| crystal | system | method | remark | segregation energy from the film's middle (negative if favorable) [eV per Mg] |
|---|---|---|---|---|
| substrate-free (100) film of beta-Ga2O3 (C2/m) made up of 6 cationic layers | indexed on a 12.2 × 3.0 × 5.8 Å cell, 2×1 cell, bare, doped with 1 Mg for Ga and 1 interstitial H per 35 Å² cell, dopants in the second cation layer | one-shot HSE06 on r2SCAN+rVV10 orbitals and geometries | the same calculation in r2SCAN+rVV10 missed its lab check | -0.029 |